scission of surface-bound CF3C(O)2CHC(CF3)O into surface-bound CHC(CF3)O and CF3C(O)O on Ir(211) by harmonic transition-state theory on RPBE//rev-vdW-DF2 → log10(k_f/s⁻¹) at 200 °C 8.2, log10(k_f/s⁻¹) at 300 °C 9.0, log10(k_f/s⁻¹) at 400 °C 9.6, lg(k_rev/s⁻¹) at 300 °C, site-normalised, unit coverages -9.6
surface reaction CH2CH_ads → CH2C_ads + H_ads on single-crystal Cu(111) by harmonic transition-state theory on r²SCAN+rVV10//rev-vdW-DF2 (remark: the same calculation in rev-vdW-DF2 missed its lab check on barriers) → log10(k_f/s⁻¹) at 200 °C 4.4, log10(k_f/s⁻¹) at 300 °C 5.9, log10(k_f/s⁻¹) at 400 °C 7.0, lg(k_rev/s⁻¹) at 300 °C, site-normalised, unit coverages 7.2
reaction Ta(N(CH3)2)3(NH)* + H* → Ta(N(CH3)2)2(NH)* + HN(CH3)2* on N-terminated ε-TaN(10-11) by harmonic transition-state theory on rev-vdW-DF2 (remark: this method missed its lab check on barriers; the saddle is only one stage's, and another may be higher; a much lower path may exist; DFT didn't follow the whole path) → lg(k_f/s⁻¹) at 200 °C, site-normalised, unit coverages -8.0, lg(k_f/s⁻¹) at 300 °C, site-normalised, unit coverages -4.3, lg(k_f/s⁻¹) at 400 °C, site-normalised, unit coverages -1.7, lg(k_rev/s⁻¹) at 300 °C, site-normalised, unit coverages -5.2
reaction Ti(N(CH3)2)2Cl* + AlH(CH3)2Cl* → Ti(N(CH3)2)2(CH3)Cl* + AlH(CH3)Cl* on Al-terminated Al3Ti(110) by harmonic transition-state theory on optB88-vdW//rev-vdW-DF2 (remark: the same calculation in rev-vdW-DF2 missed its lab check on barriers) → lg(k_f/s⁻¹) at 200 °C, site-normalised, unit coverages 1.8, lg(k_f/s⁻¹) at 300 °C, site-normalised, unit coverages 3.4, lg(k_f/s⁻¹) at 400 °C, site-normalised, unit coverages 4.6, lg(k_rev/s⁻¹) at 300 °C, site-normalised, unit coverages 5.6
the reaction CHCO* → CHC* + O* on Ru(0001) precovered with 11.8 O per nm², 1.02 nm² cell by harmonic transition-state theory on rev-vdW-DF2 (remark: this method missed its lab check on clean surfaces' barriers; an adsorbed state may be short-lived) → log10(k_f/s⁻¹) at 200 °C -13.9, log10(k_f/s⁻¹) at 300 °C -9.5, log10(k_f/s⁻¹) at 400 °C -6.3
the reaction cyclo[CCCH2CH2CHCHCHCH2]* → cyclo[CCCH2CHCHCHCHCH2]* + H* on Al/Ir-terminated IrAl(110) by harmonic transition-state theory on optB88-vdW//rev-vdW-DF2 (remark: the same calculation in rev-vdW-DF2 missed its lab check on barriers) → log10(k_f/s⁻¹) at 200 °C 6.4, log10(k_f/s⁻¹) at 300 °C 7.6, log10(k_f/s⁻¹) at 400 °C 8.5, lg(k_rev/s⁻¹) at 300 °C, site-normalised, unit coverages 2.5
CHNH2* ⟶ CHNH* + H* at the Ni-terminated (100) facet of δ-phase Ni2Si (lattice constants b < a < c) by harmonic transition-state theory on optB88-vdW//rev-vdW-DF2 (remark: the same calculation in rev-vdW-DF2 missed its lab check on barriers) → log10(k_f/s⁻¹) at 200 °C 5.4, log10(k_f/s⁻¹) at 300 °C 6.8, log10(k_f/s⁻¹) at 400 °C 7.8, lg(k_rev/s⁻¹) at 300 °C, site-normalised, unit coverages 4.0
CH3CH* dissociation to CH3* and CH* on the mixed Ni/Si termination of NiSi(010) (b < a < c setting) by harmonic transition-state theory on rev-vdW-DF2 (remark: this method missed its lab check on barriers; the surface itself rearranges) → log10(k_f/s⁻¹) at 200 °C -4.4, log10(k_f/s⁻¹) at 300 °C -1.4, log10(k_f/s⁻¹) at 400 °C 0.8, lg(k_rev/s⁻¹) at 300 °C, site-normalised, unit coverages -3.2
cleavage of bromine from surface-bound MoO2Br, with MoO2 and Br both staying adsorbed, on Mo3Si(110) terminated by silicon by harmonic transition-state theory on r²SCAN+rVV10//rev-vdW-DF2 (remark: the same calculation in rev-vdW-DF2 missed its lab check on barriers) → log10(k_f/s⁻¹) at 200 °C 3.9, log10(k_f/s⁻¹) at 300 °C 5.5, log10(k_f/s⁻¹) at 400 °C 6.7, lg(k_rev/s⁻¹) at 300 °C, site-normalised, unit coverages 4.9
reaction SiBr* → Br* + Si* on Si-terminated TiSi(210) (axes b < c < a) by harmonic transition-state theory on rev-vdW-DF2 (remark: this method missed its lab check on barriers) → log10(k_f/s⁻¹) at 200 °C 12.0, log10(k_f/s⁻¹) at 300 °C 12.1, log10(k_f/s⁻¹) at 400 °C 12.2, lg(k_rev/s⁻¹) at 300 °C, site-normalised, unit coverages 9.7
the reaction Rh(C2H4)2(Cp)* → Rh(cyclo[CCHCHCHCH])(C2H4)2* + H* on Rh(111) precovered with 12.7 H per nm², 1.57 nm² cell by harmonic transition-state theory on optB88-vdW//rev-vdW-DF2 (remark: the same calculation in rev-vdW-DF2 missed its lab check on clean surfaces' barriers; may be too fast, as any rise to the separated fragments isn't counted) → log10(k_f/s⁻¹) at 200 °C 9.5, log10(k_f/s⁻¹) at 300 °C 10.0, log10(k_f/s⁻¹) at 400 °C 10.4
dissociation of adsorbed cyclo[CH2CH2CHCHCH] into adsorbed CpH and H on the Al/Co-terminated CoAl(110) surface by harmonic transition-state theory on rev-vdW-DF2 (remark: this method missed its lab check on barriers) → log10(k_f/s⁻¹) at 200 °C 9.4, log10(k_f/s⁻¹) at 300 °C 9.9, log10(k_f/s⁻¹) at 400 °C 10.3, lg(k_rev/s⁻¹) at 300 °C, site-normalised, unit coverages 3.0
the reaction CH3N(CH2)NH2* → CH3NCH2* + NH2* on Mo/N-terminated β-Mo2N(001) by harmonic transition-state theory on r²SCAN+rVV10//rev-vdW-DF2 (remark: the same calculation in rev-vdW-DF2 missed its lab check on barriers) → log10(k_f/s⁻¹) at 200 °C 10.0, log10(k_f/s⁻¹) at 300 °C 10.7, log10(k_f/s⁻¹) at 400 °C 11.1, lg(k_rev/s⁻¹) at 300 °C, site-normalised, unit coverages -8.6
SiCl3OCH(CH3)2(ads) → CH3CH(CH3)O(ads) + SiCl3(ads) on C49-TiSi2(021) (Si termination, a < c < b) by harmonic transition-state theory on rev-vdW-DF2 (remark: this method missed its lab check on barriers; a lower path, on which other bonds change too, may exist) → log10(k_f/s⁻¹) at 200 °C -2.8, log10(k_f/s⁻¹) at 300 °C -0.3, log10(k_f/s⁻¹) at 400 °C 1.4, lg(k_rev/s⁻¹) at 300 °C, site-normalised, unit coverages -8.4, log10 of the reactive sticking probability at 300 °C -13.0
the reaction CH3N(CH3)CHCHN(CH3)CH3* → CH3N(CH3)CHCN(CH3)CH3* + H* on Co(0001) by harmonic transition-state theory on r²SCAN+rVV10//rev-vdW-DF2 (remark: the same calculation in rev-vdW-DF2 missed its lab check on barriers) → log10(k_f/s⁻¹) at 200 °C 9.0, log10(k_f/s⁻¹) at 300 °C 9.7, log10(k_f/s⁻¹) at 400 °C 10.3, lg(k_rev/s⁻¹) at 300 °C, site-normalised, unit coverages 5.9, log10 of the reactive sticking probability at 300 °C 0.0
SiIN(C(CH3)(NCH(CH3)2))(CH(CH3)2)* → SiN(C(CH3)(NCH(CH3)2))(CH(CH3)2)* + I* on Si-terminated CoSi2(111) by harmonic transition-state theory on optB88-vdW//rev-vdW-DF2 (remark: the same calculation in rev-vdW-DF2 missed its lab check on barriers) → log10(k_f/s⁻¹) at 200 °C 5.1, log10(k_f/s⁻¹) at 300 °C 6.5, log10(k_f/s⁻¹) at 400 °C 7.5, lg(k_rev/s⁻¹) at 300 °C, site-normalised, unit coverages 2.7